DFT results

CH3I adsorbed on the Si-terminated TiSi(210) surface (b < c < a) | detailed balance with unit sticking on RPBE//rev-vdW-DF2 (remark: the same calculation in rev-vdW-DF2 missed its lab check on binding energies) | log10 of the desorption rate constant in s⁻¹ (200 °C) 12.4 | log10 of the desorption rate constant in s⁻¹ (300 °C) 12.8 | log10 of the desorption rate constant in s⁻¹ (400 °C) 13.1